{"formula": "cubic Zr3Zn3N (zirconium zinc nitride)", "sg": "Fd-3m, #227", "case": "N-site P (PN), 1/4 substitution", "xc": "SOGGA", "remark": "doubtful: the average over energy may be far from the value at the Fermi level itself, and can even change the other way", "density of states within about 0.4 eV of the Fermi level [states/eV per atom]": 0.620}